We ran LDA on Sb-doped monoclinic ZrO₂ (P21/c) with Sb on 12.5% of cation sites and charge-compensating vacancies on 3.12% of O sites (unstressed, disorder represented by a single Zr₂₈Sb₄O₆₂ quasirandom cell) (remark: not checked against measurements) and found that its energy referenced to the polar Pca21 structure is -16.6 meV per formula unit.

When a surface Si atom (bonded to 3 O, and to O of the adsorbate; 1.0 Å below the adsorbate-free surface's top heavy atom) beside reacted HCHO (turned into CH3O2 (with OH from the slab, on Si)) on alpha-quartz SiO₂(0001) bearing 9.7 geminal silanol groups per square nanometer (at a coverage of 0.70/nm²) is calculated with HSE06 ΔSCF on r2SCAN+rVV10 geometries (remark: its lab check passed, but had no case like this; other products may be lower), the Si 2p3/2 XPS binding energy referred to the vacuum level of the surface before adsorption and calibrated to a single measured peak is 108.69 eV and the Si 2p3/2 core-level shift with respect to the substrate line is -0.04 eV.

When the reaction CpH* → (Cp)* + H* on Al/Ni-terminated NiAl(110) precovered with 6.4 Al(CH3) per nm² (supercell area of 0.94 nm²) is calculated with r2SCAN+rVV10//rev-vdW-DF2 (remark: not checked against measurements), the Δ_rE for separately adsorbed species is 1.15 eV.

When cobalt on the magnesium site in B1 MgO (under the most favourable growth conditions for the dopant, Δμ_Co = 0 eV and Δμ_Mg = -3.52 eV relative to the elemental phases) is calculated with r2SCAN with HSE06 band edges (remark: not checked against measurements), the ΔE_f(q = +2) with the Fermi energy at the VBM is -2.95 eV, the ΔE_f(q = +1) with the Fermi energy at the VBM is -2.25 eV, the ΔE_f(q = 0) with the Fermi energy at the VBM is 0.22 eV, the ΔE_f(q = -1) with the Fermi energy at the VBM is 5.06 eV and the formation energy for E_F in the middle of the band gap is 0.22 eV.

When an O vacancy in amorphous InGaZnO4 of low density (5.53 g/cm³) (Fermi level at the conduction band minimum, against ½O2) is calculated with HISS (remark: a learned potential made the glass; not checked against measurements), the σ of the defect formation energy E^f over all sampled sites for q = +2 is 0.67 eV.

We ran r2SCAN+rVV10 on WCl₅ on clean Si(100)-p(2×2) with buckled dimers (adsorbed without dissociation, 0.85/nm²) (remark: at best metastable, as a reacted form is lower in r2SCAN+rVV10) and found that its surface distortion energy is 1.09 eV, its ΔE_def of the adsorbate is 2.14 eV, its interaction energy of the strained adsorbate and surface in the distortion/interaction analysis is -6.40 eV, its non-local dispersion part of the adsorption energy is -0.55 eV, its zero-point energy change upon adsorption (ΔZPE) is 0.02 eV and its highest harmonic vibrational frequency of the adsorbate is 389 cm^-1.

When the reaction MoO2Cl2 → MoO2Cl2* (between the inhibitors) at a full inhibitor layer of 1-hexyne (bound by BuCCH → C6H9* + ½ H2; 5.6 per nm²), less one molecule per cell, on bare TiN(100) (1.78 nm² cell, gas at 10 Pa) is calculated with transition-state theory on r2SCAN+rVV10 (remark: not checked against measurements; from a constrained structure, not a true saddle; the top may be a constrained point on the way into the layer; with estimated vibrations), the k_B T² d ln k/dT for the reaction from the adsorbed state at 400 °C is 0.30 eV, the log10 of the first-order pre-exponential factor for reaction of the adsorbed species in s⁻¹ at 400 °C is 12.2, the log10 of the first-order rate constant for reaction of the adsorbed species, in s⁻¹, at 400 °C is 9.9, the log10 of the reverse rate constant in s⁻¹ at 400 °C is -18.0 and the log10 of the reactive sticking probability at 400 °C is -2.5.

When potassium on the zinc site in wurtzite ZnO [P6₃mc, #186] (most stable configuration of each charge state) is calculated with DD-r2SCAN (remark: not checked against measurements), the V_rel (q = 0) is 14.2 Å³, the biaxial strain coefficient of the formation energy, (001) plane, tensile strain positive, charge state q = 0 is -155 meV/%, the minimum ∂E_form/∂ε over orientations, uniaxial tension along [100] with lateral relaxation, charge state 0 is -48 meV/% and the dE_f/dε for uniaxial stress ∥ [100] (ε > 0 in tension, q = 0, max. over orientations) is -32 meV/%.